First-principles data

We ran r²SCAN on Al3 Mn1 Pd4 (space group R-3m) and found that its 3d-projected local density of states at the Fermi level per eV per manganese atom is 0.27, its 4d-projected local density of states at the Fermi level per eV per palladium atom is 0.19 and its 3p-projected local density of states at the Fermi level per eV per aluminum atom is 0.32.
When P1 Ru2 Sn1 (space group Pmmn) is calculated with r²SCAN, the per-atom electron population of the occupied P(3p) states is 3.2 and the occupied P 3p band center relative to the Fermi level is -5.38 eV.
We ran r²SCAN on Pt1 Se2 Ti6 (space group P-62m) and found that its L* value is 81, its a* (CIELAB colour) is 2, its CIELAB b* is 6 and its colour coordinate C* (CIELAB) is 6.
We ran r²SCAN on Ge2 Hf2 V1 (space group P4/mbm) and found that its DOS(E_F) (with SOC) is 0.49 per eV per atom.
We ran r²SCAN on Ga2 La1 Ni4 Sc1 (space group P-6m2) and found that its average La Bader charge is 1.37 e, its average Sc Bader charge is 1.58 e, its average Ni Bader charge is -0.70 e and its average Ga Bader charge is -0.08 e.
We ran r²SCAN on Bi3 Br2 Na1 O4 (space group Amm2) and found that its E above hull is 0.0 meV per atom, its E_coh is 3.62 eV per atom, its crystallographic density D_x is 7.38 g cm⁻³ and its spin-orbit-corrected formation energy per atom is -1.296 eV per atom.
When B3 Ni10 Ti1 (space group Fm-3m) is calculated with r²SCAN, the density of states at the Fermi energy is 0.48 per eV per atom.
We ran r2SCAN+rVV10 on Ta2NbTe2Se4 (space group P3m1) and found that its average Ta Bader charge is 1.66 e, its average Nb Bader charge is 1.14 e, its average Te Bader charge is -0.55 e and its average Se Bader charge is -0.84 e.
When La1 O6 Ta1 Te1 (space group P-1) is calculated with r²SCAN, the per-atom electron population of the occupied Te(5s) states is 1.4, the centre of gravity of the occupied Te 5s states with respect to the top of the valence band is -8.04 eV, the per-atom electron population of the occupied Te(5p) states is 1.8, the centre of gravity of the occupied Te 5p states with respect to the top of the valence band is -4.42 eV, the per-atom electron population of the occupied O(2p) states is 4.9 and the centre of gravity of the occupied O 2p states with respect to the top of the valence band is -2.44 eV.
We ran r2SCAN+rVV10 on C4H5CdClN2O3 (space group P21/c) and found that its a-axis hole effective mass is 48 m0.
We ran r²SCAN on Co2 Ir2 Ti1 Zn2 Zr1 (space group P-4m2) and found that its absolute local spin moment on Co including SOC is 1.24 μ_B.
We ran r²SCAN on Mn (space group Im-3m) and found that its average Mn Bader charge is 0.00 e.